Computed values

At the DFT (LDA) level, L12 PdAu3 (Pm-3m) (remark: doubtful: it includes the strain energy of another functional's geometry) shows an energy relative to the Pmm2 structure of -29.96 meV/atom.